Simulation summary

amorphous Si3N4 with 4.3 NH2 and 4.3 NH per nm², reaction [C5HF6O2]* + HfCl4 → Cl* + [C5HF6O2]HfCl3 at a full inhibitor layer of hexafluoroacetylacetone (enol) (bound by Hhfac + NH2* → C5HO2F6* + NH3; 1.7 per nm²), less one molecule per cell,, 1.16 nm² cell, gas at 10 Pa | transition-state theory on ωB97M-V//r2SCAN+rVV10 (remark: not checked against measurements; from a constrained structure, not a true saddle; its edge-sharing tetrahedra may be unusually reactive; one patch of a glass that a learned potential made; other bonds change too; the slab has a lower form; with estimated vibrations) | lg(r<sub>net</sub> / s⁻¹) per site, competing pathways excluded, T = 150 °C: -13.6 | lg(r<sub>net</sub> / s⁻¹) per site, competing pathways excluded, T = 250 °C: -8.5 | lg(r<sub>net</sub> / s⁻¹) per site, competing pathways excluded, T = 350 °C: -5.1
NiSi in Pnma, slip on (101) with slip vector [010], between atomic planes 1.36 Å apart, axes b < a < c | LDA on r2SCAN geometries (remark: not checked against measurements) | unstable stacking-fault energy, also relaxed sideways: 1514 mJ/m²
methylated amorphous SiO<sub>2</sub> with 2.8 Si-CH<sub>3</sub>/nm² and 1.4 OH/nm² (model of SiOCH), pentakis(dimethylamido)tantalum adsorbed on a full inhibitor layer of bis(dimethylamino)dimethylsilane (bound by SiMe2(NMe2)2 + H* → SiC4H12N* + C2H7N; 0.7 per nm²), 1.45 nm² cell, gas at 10 Pa | transition-state theory on optB88-vdW//r2SCAN+rVV10 (remark: not checked against measurements; one patch of a glass that a learned potential made; the slab may have a lower form; with estimated vibrations) | lg θ<sub>eq</sub> for molecular adsorption at 250 °C, with no reactions considered: -6.7
gas-phase dissociative ionization e⁻ + Hf(OMe)4(PH3) → Hf(OMe)3(PH3) + OCH3⁺ (rearranged) + 2 e⁻ | PBE0-D3(BJ)//ωB97X-D3(BJ) (remark: not checked against measurements) | thermochemical onset at 0 K: 12.10 eV